With SevenNet-l3i5 (machine-learned potential), we obtain for tetragonal Pt₂Si₂Zr (space group No. 139) (remark: without LO-TO splitting) a top optical phonon of 509 cm⁻¹.